DFT results

Task: estimate the PET-OMat-S (machine-learned potential) result for ScSe2(001) in C2/m (slab thickness = 20.9 Å).
Answer: surface energy γ 0.27 J/m^2

Q: What does WC give for Cu2Al5(101) in I4/mmm (slab thickness = 8.3 Å) (remark: doubtful: it includes the strain energy of another functional's geometry)?
A: The surface energy γ is 1.39 J/m^2.

Q: What does HISS give for Sb3Te2Se2(110) in C2/m (slab thickness = 12.2 Å) (remark: doubtful: it includes the strain energy of another functional's geometry)?
A: The surface energy γ is 0.10 J/m^2.

Q: What does HSEsol give for the (100) surface of CaZn2GaSi in I-4m2 (8.0 Å film) (remark: doubtful: it includes the strain energy of another functional's geometry)?
A: The surface energy γ is 0.88 J/m^2.

Q: What does r2SCAN+SOC give for Ca3InN3(0001) in P63/m (slab thickness = 10.0 Å)?
A: The surface energy γ is 0.63 J/m^2.

Task: estimate the DFT (LDA) result for arsenopyrite-type RhSb2(001) (slab thickness = 9.0 Å) (remark: doubtful: it includes the strain energy of another functional's geometry).
Answer: surface energy γ 1.07 J/m^2

Task: estimate the r2SCAN+D3(BJ)-ATM result for LaPdGe2Si(100) in I4mm (slab thickness = 4.4 Å).
Answer: surface energy γ 1.05 J/m^2

Task: estimate the MACE-MPA-0 (machine-learned potential) result for Co4PdAl5(110) in P4/mmm (slab thickness = 6.0 Å).
Answer: surface energy γ 1.84 J/m^2